Calculated properties

Fe4MgO5 [P-1, no. 2] by PBEsol+DMFT at 600 K, paramagnetic -> highest DMFT-calculated instantaneous local moment along the quantization axis 3.87 Bohr magnetons, maximum persistent local moment μ_loc (one Cartesian component, paramagnetic DMFT) 3.85 Bohr magnetons, paramagnetic DFT+DMFT gap 2.5 eV